{"formula": "clean ruthenium (0001) surface", "case": "ordered monolayer of the carboxylic acid C7HF5O2 (R-COOH → RCOO* + ½ H2, R = pentafluorophenyl), molecules packed at 2.65 per nm², 1 to a cell", "xc": "rev-vdW-DF2", "remark": "this kind of calculation missed its lab check; such changes were mostly too negative", "coating-induced work function change [eV]": -0.11}
{"formula": "solid Ti(C9H20N3)2Cl2 (C9H20N3 has SMILES CCN=C([N-]C(C)(C)C)N(C)C)", "case": "molecular crystal, space group P21/c, 4 formula units per primitive cell, hypothetical packing copied from the Zr analogue, an ordered model of a disordered crystal", "xc": "PBE0-D4//rev-vdW-DF2", "remark": "the same calculation in rev-vdW-DF2 missed its lab check on differences between like compounds", "electronic energy change on sublimation (no vibrational terms) [kJ mol⁻¹]": 135.5, "heat of sublimation at 298 K (approximated as static energy − 2RT) [kJ mol⁻¹]": 130.5, "DFT-D4 dispersion term in the electronic sublimation energy [kJ mol⁻¹]": 137.0}
{"formula": "wurtzite GaN", "sg": "P63mc", "case": "In on Ga's site next to interstitial H, net spin 1 μB at charge 0 and 0 μB at charge -1, in a metastable form at charge 0", "xc": "DD-r2SCAN + one-dimensional multiphonon theory with HSE06 coupling", "remark": "one charge is never the lowest (negative U); the pair isn't bound at some charges; other routes probably dominate; such values missed their lab check badly, and real capture can be far faster", "direct non-radiative multiphonon capture cross-section for holes at 300 K, defect initially in charge state -1 [cm²]": 4.7e-21}
{"formula": "first intermediate in the aqueous cleavage of the Si-Si bond of SiH(OH)-SiH2 in the ring SiH(OH)(SiH2)5 (a cluster model of amorphous silicon) by F⁻", "case": "3 further explicit waters, etchant at 1 mol/L, associative path; at this point: adduct", "xc": "B3LYP-D4/C-PCM", "d(Si–Si) for the bond to the leaving group [Å]": 2.361, "d(Si–F) of the new bond [Å]": 1.922, "angle between the newly formed bond and the leaving-group bond [°]": 87}
{"formula": "bixbyite In2O3", "sg": "Ia-3", "case": "Na on In's site, on the In site with 6 O neighbours at a mean 2.19 Å, net spin 1 μB at charge +1 and 0 μB at charge 0", "xc": "DD-r2SCAN + one-dimensional multiphonon theory with HSE06 coupling", "remark": "the same atoms are lower as another defect; the carrier changes its orbital on the way; other routes probably dominate; such values missed their lab check badly, and real capture can be far faster", "σn(T = 300 K) for direct multiphonon capture of an electron at a defect of charge +1 [cm²]": 4.1e-18}
{"formula": "amorphous oxide of In and Zn in the atomic ratio 1:2", "case": "Zn atom (bonded to 4 O; 2.48 Å from the defect) at interstitial H (charge +1; as a hydroxyl; nearest metals Zn at 2.5 Å, Zn at 2.5 Å, Zn at 2.7 Å, Zn at 2.7 Å and In at 2.8 Å)", "xc": "r2SCAN meta-GGA", "remark": "such values missed their lab check; a learned potential made the glass", "⁶⁷Zn quadrupolar coupling constant C_Q [MHz]": 19.0, "electric-field-gradient (EFG) asymmetry η": 0.87}
{"formula": "structurally amorphous Co65Mo35", "case": "melt-quenched, collinear FM starting moments, without lattice vibrations", "xc": "PBEsol + Kubo-Greenwood", "remark": "this method missed its lab check on glasses; a learned potential made the glass", "ρ_res of the spin channel aligned with the starting moments alone [μΩ·cm]": 220, "ρ0 of the antiparallel-spin channel alone, relative to the starting moments [μΩ·cm]": 220}
{"formula": "aqueous Ta-O scission with F⁻ as the etching species (TaO(OH)2-OTaO(OH)2 cluster for Ta2O5)", "case": "microsolvated by 6 extra waters, 1 mol/L etchant, metal binds the entering ligand first", "xc": "ωB97M-V/SMD//B3LYP-D4", "remark": "this method missed its lab check; includes the metal's uptake of water; the metal may hold too few waters; forms with a further bridge, which can be much lower, were left out", "electronic energy of the reactant complex relative to the isolated reactants [kJ mol⁻¹]": -180.7, "TS1 electronic energy relative to the free reactants (Ta-F bond forms) [kJ mol⁻¹]": -161.7, "first-intermediate electronic energy (after the metal binds a new group other than water, before bond cleavage) referenced to the reactants at infinite separation [kJ mol⁻¹]": -215.1, "ΔE_elec of the H-transfer transition state TS2 vs. separated reactants [kJ mol⁻¹]": -166.7, "IM2 electronic energy vs. isolated reactants (non-water ligand added to metal, target bond unbroken) [kJ mol⁻¹]": -197.0, "electronic energy of the third transition state (Ta–O bond breaking) with respect to the separated reactants [kJ mol⁻¹]": -154.9}
{"formula": "10-cation-layer rutile (P42/mnm) GeO2(001) slab in vacuum", "case": "4 adsorbed HF per face in a 2×2 cell (78 Å²)", "xc": "one-shot HSE06 on r2SCAN+rVV10 orbitals and geometries", "remark": "not checked against measurements", "E_surf (mean of both faces, relative to the crystal and free HF at 0 K) [J/m^2]": 0.4, "ΔE vs. bulk rutile (P42/mnm) + free HF at 0 K [meV per cation]": 89.3, "ΔE per adsorbed HF with respect to the clean film (negative when adsorption is favored) [eV]": -2.194}
{"formula": "clean GaAs(110) surface", "case": "Ga atom (in C4H10Ga; bonded to 2 C, and to 2 As of the surface) of reacted GaEt3 (split into C4H10Ga (on As) and C2H5 (on Ga)), coverage = 0.74/nm2", "xc": "HSE06 ΔSCF on r2SCAN+rVV10 geometries", "remark": "its lab check passed, but had no case like this; its calibration, in a metal, may not carry over; other products may be lower", "EB(Ga 2p3/2) (adsorbate-free surface E_vac = 0, calibrated to one experimental line) [eV]": 1121.82}
{"formula": "first transition state in the aqueous cleavage of the Y-O bond of Y(OH)2(H2O)-OSi(OH)3 (a cluster model of a silicate of Y) by H2O2 (keeping its O-O bond)", "case": "3 further explicit waters, etchant at 1 mol/L, a path on which the metal first binds the new group; at this point: Y-O forms and H transfer", "xc": "B3LYP-D4/C-PCM", "internuclear distance of the scissile Y–O bond to the leaving group [Å]": 2.264, "magnitude of the imaginary vibrational frequency [cm-1]": 860, "Y···O distance for the bond being formed [Å]": 2.614, "∠(forming bond, bond to LG) [°]": 74}
{"formula": "AgCl in its bulk form", "sg": "Fm-3m", "case": "etch reaction AgCl(s) + HI(g) → AgI(g) + HCl(g)", "xc": "HSE06-D3(BJ)//r2SCAN+rVV10", "remark": "only r2SCAN+rVV10 has a lab check's verdict", "ΔE_rxn per atom removed (overall reaction) [eV]": 1.78}
{"formula": "layered hexagonal (held flat) Al0.75Sc0.25N with Si on 4.17% of the cation sites and C on 4.17% of the anion sites", "case": "stress-free, one quasi-random Al34Sc12Si2C2N46 cell", "xc": "r2SCAN+rVV10", "effective coordination number of N": 4.5, "average bond length lav of N [Å]": 1.990, "effective coordination number of C": 4.9, "average bond length lav of C [Å]": 1.970}
{"formula": "sapphire (Al2O3)", "case": "F_O–Zr_Al pair, charge -1, spin 1/2, about C1 symmetry, nucleus: O with 4 Al at 1.88 to 1.98 Å, 3.3 Å from the atom with the most spin", "xc": "PBEsol on HSE06 geometries", "¹⁷O isotropic hyperfine coupling constant [MHz]": -42.2, "anisotropic ¹⁷O hyperfine coupling constant b (A∥ = a + 2b) [MHz]": -5.01, "e²qQ/h for ¹⁷O [MHz]": 2.13, "∫(ρ↑ − ρ↓) dV over the atom's Voronoi cell [electrons]": 0.057}
{"formula": "gaseous PbS2", "case": "name: lead disulfide", "xc": "binary-encounter-Bethe (BEB) theory on Hartree-Fock orbitals with an ωB97M-V threshold", "remark": "this method missed its lab check; too low, as an outer core shell is left out", "peak total electron-impact ionisation cross-section [Å²]": 11.6}
{"formula": "anatase-based superlattice with TiO2 and HfO2 layers parallel to the (100) plane", "case": "2 then 2 cation planes, stress-free relaxation, s.g. P2/c, axes from the ideal anatase lattice", "xc": "DFT (PBEsol)", "remark": "the same calculation in r2SCAN+rVV10 missed its lab check; functionals give different space groups", "soft phonon frequency for polarization along a [cm-1]": 240, "soft-mode frequency ωs in the b direction [cm-1]": 76, "soft TO mode frequency for E ∥ c [cm-1]": 177, "soft-mode dielectric strength normalised to the sum over all polar phonons (E ∥ a)": 0.44, "Δε_soft/ε_ion along b": 0.21, "fraction of the c-axis ionic permittivity due to the soft mode": 0.26}
{"formula": "Sr-doped polar orthorhombic (Pca2_1) ZrO2 with Sr on 3.12% of cation sites, compensating vacancies on 1.56% and uncompensated vacancies on 1.56% of the O sites", "case": "unstressed, disorder represented by a single Zr31SrO62 quasirandom cell", "xc": "DFT (PBEsol)", "remark": "not checked against measurements", "lattice parameter a [Å]": 5.261, "cell length b [Å]": 5.052, "c-axis lattice parameter [Å]": 5.088}
{"formula": "rearranged form of amorphous HfO2 with F, then modified (added HF: 1.7 per nm²)", "case": "recoil ejection of HfF5 from the surface, outward kick normal to the surface on all of HfF5 including shared ligands, 1 Hf-O and 4 F-Hf bonds to the surface, Hf 1.84 Å below the highest atom, A = 1.19 nm², T = 0 K", "xc": "r2SCAN molecular dynamics", "remark": "not checked against measurements; a learned potential made the glass", "kinetic energy left in the outward centre-of-mass motion of HfF4 once free of the surface, estimated for a recoil of 12.08 eV [eV]": 2.53, "kinetic energy left in the outward centre-of-mass motion of HfF4 once free of the surface, estimated for a recoil of 20.14 eV [eV]": 10.58}
{"formula": "Si0.5Ge0.5(100), with OH on each dimer's Si and H on its Ge, on alternate sides of the row", "case": "reaction O-H* + WF6 → O-WF5* + HF (first ligand exchange), 1.22 nm² cell", "xc": "transition-state theory on HSE06-D3(BJ)//r2SCAN+rVV10", "remark": "r2SCAN+rVV10 missed its lab check on barriers; one random arrangement of the alloy", "log₁₀ of the first-order rate constant for reaction from the adsorbed state, in s⁻¹, at 300 °C": 8.1, "log₁₀ of the first-order rate constant for reaction from the adsorbed state, in s⁻¹, at 400 °C": 8.8}
{"formula": "lattice diffusion of Ga in fcc Cu", "xc": "r2SCAN meta-GGA", "remark": "this method missed its lab check", "Ga–V pair migration energy (Cu sites) [eV]": 0.83}
{"formula": "the gas-phase ligand exchange Ir(EtCp)(cod) + AlH3 → IrH(cod) + AlH2(EtCp)", "case": "cod: 1,5-cyclooctadiene", "xc": "transition-state theory with Eckart tunneling on PBE0-D3(BJ)//ωB97X-D3(BJ)", "remark": "not checked against measurements; in ωB97M-V at 300 °C it's limited by the products' separation, so only an upper bound; one step's saddle wasn't found in DFT", "log10 k at 100 °C (high-pressure limit, k in cm³ molecule⁻¹ s⁻¹)": -26.5, "log10 k at 200 °C (high-pressure limit, k in cm³ molecule⁻¹ s⁻¹)": -22.2, "log10 k at 300 °C (high-pressure limit, k in cm³ molecule⁻¹ s⁻¹)": -19.3, "log10 k at 400 °C (high-pressure limit, k in cm³ molecule⁻¹ s⁻¹)": -17.4}
{"formula": "Co_2 on bare Ge(100)-p(2×2) with tilted (buckled) dimers", "case": "putative ground state, reactive adsorption included", "xc": "r2SCAN+rVV10", "remark": "this method missed its lab check; an atom lies within the surface; it reacts with the surface, and a lower structure may well be missing; the reference is hcp Co, though this method puts fcc lower", "formation energy per atom relative to the bulk metal [eV]": 0.80}
{"formula": "Si–N bond-breaking reaction between H2PO4⁻ and a cluster mimicking silicon nitride (Si(NH2)(OH)2-NHSiH3) under aqueous conditions", "case": "3 additional explicit water molecules, 1 M etchant, associative mechanism", "xc": "ωB97M-V/SMD//B3LYP-D4", "remark": "this method missed its lab check; probably overstates the barrier, as another protonated group would leave first; ωB97M-V's Si-N barriers are far below those from measured etch rates", "Gibbs free energy barrier at 25 °C (largest rise from the reactants or any preceding minimum) [kJ mol⁻¹]": 39.0, "log10 of the pseudo-first-order Eyring rate constant per bond in s⁻¹ at 25 °C and 1 mol/L etchant": 6.0}
{"formula": "bare Ir(111) surface", "case": "F atom (in F5W; bonded to W; F-W 1.89 Å) of the adsorbed product of the step WF6 → WF5* + F*, coverage = 0.98/nm2", "xc": "RPBE ΔSCF on r2SCAN+rVV10 geometries", "remark": "its lab check passed, but had no case like this; the product may have lower forms; a charge-transfer final state, so the main line may lie higher", "F 1s core-level binding energy relative to EF (calibrated against one experimental peak) [eV]": 683.24}